Computed values

derived from perturbation theory for the dielectric response (r2SCAN) run on V2WO8 (space group Pmmn, orthorhombic) finished: largest principal refractive index = 2.55, largest principal component of the Born dynamical charge on vanadium = 7.06 e
derived from perturbation theory for the dielectric response (r2SCAN) run on Bi2GeTe4 (space group R-3m) finished: largest principal refractive index = 5.76, mean Born effective charge Z* of bismuth = 6.45 e